Calculated properties

According to r2SCAN shifted to the HSE06 gap, Na2Cu2NpS4 (C2/m) has an index of refraction at 589 nm for light polarized perpendicular to the ab-plane of 2.55, a refractive index for 589 nm light polarised parallel to the b-axis of 3.00 and an index of refraction along a at a wavelength of 589 nm of 3.46. At the r2SCAN+rVV10 shifted to the HSE06 gap level, Cl12La7Ru (R-3, No. 148) shows an ordinary refractive index at 589 nm of 1.82 and a refractive index n in the crystallographic c direction at λ = 589 nm of 1.71. According to r2SCAN+rVV10 shifted to the HSE06 gap, BaIn2As2 (P21/m) has an index of refraction along a at a wavelength of 589 nm of 3.94, a refractive index for 589 nm light polarised parallel to the b-axis of 4.33 and an index of refraction at 589 nm for light polarized perpendicular to the ab-plane of 4.34. At the r2SCAN shifted to the HSE06 gap level, Hg2IrLi2O6 (C2/m, No. 12) shows a refractive index for 589 nm light polarised at an angle of 5° to the a-axis of 1.42, a refractive index for 589 nm light polarised at an angle of 18° to the b-axis of 2.35 and a n at 589 nm along the indicatrix axis 37° from the crystallographic c axis of 2.52.